Simulation summary

r2SCAN+rVV10 run on orthorhombic Sb2Se3(101) on a cubic MnS(100) substrate finished: ideal work of separation = 0.31 J m⁻², minimum distance across the interface d_min = 2.80 Å, dipole potential step across the interface = -0.26 eV
r2SCAN+rVV10 run on hexagonal Nb3S4(10-10) on an orthorhombic LaRh(001) substrate finished: ideal work of separation = 1.74 J m⁻², minimum distance across the interface d_min = 2.34 Å, ΔΦ (Nb3S4 relative to LaRh) = 1.91 eV
r2SCAN+rVV10 run on tetragonal MnIr(110) on a cubic BeTe(110) substrate (remark: this method failed a lab check: work of separation) finished: ideal work of separation = 2.16 J m⁻²
r2SCAN+rVV10 run on hexagonal MoN(11-20) on a hexagonal InGaO3(0001) substrate (remark: this method failed a lab check: work of separation) finished: ideal work of separation = 2.27 J m⁻²
r2SCAN+rVV10 run on rhombohedral IrF3(01-12) on a tetragonal RbAlF4(001) substrate finished: ideal work of separation = 0.15 J m⁻², minimum distance across the interface d_min = 2.92 Å, dipole potential step across the interface = 0.74 eV
r2SCAN+rVV10 run on rhombohedral BaTiO3(11-20) on an orthorhombic YScO3(001) substrate finished: ideal work of separation = 2.73 J m⁻², minimum distance across the interface d_min = 2.05 Å, dipole potential step across the interface = -0.23 eV
r2SCAN+rVV10 run on cubic LaH2(111) on a trigonal CaMg2Sb2(0001) substrate (remark: this method failed a lab check: work of separation) finished: ideal work of separation = 0.96 J m⁻²
r2SCAN+rVV10 run on Li(110) on Mo2C(110) (ζ-Fe2N structure) finished: ideal work of separation = 2.40 J m⁻², metal–substrate work of adhesion W_a (not exceeding 2σ_metal) = 1.10 J m⁻², contact angle (CA) = 0 degrees, interfacial separation = 1.51 Å
r2SCAN+rVV10 run on trigonal PtS2(0001) on a rhombohedral TlBiS2(0001) substrate finished: ideal work of separation = 0.21 J m⁻², minimum distance across the interface d_min = 3.22 Å, dipole potential step across the interface = 0.59 eV
r2SCAN+rVV10 run on tetragonal CoPt(001) on a cubic GeTe(100) substrate (remark: this method failed a lab check: work of separation) finished: ideal work of separation = 2.18 J m⁻²
r2SCAN+rVV10 run on Pm-3m FeCo(110) on P63/mmc RhTe(10-10) finished: ideal work of separation = 2.34 J m⁻², minimum distance across the interface d_min = 2.53 Å, ΔΦ (FeCo relative to RhTe) = 0.21 eV
r2SCAN+rVV10 run on trigonal ZrS2(0001) on an orthorhombic OsSb2(110) substrate finished: ideal work of separation = 0.39 J m⁻², minimum distance across the interface d_min = 2.85 Å, dipole potential step across the interface = 1.23 eV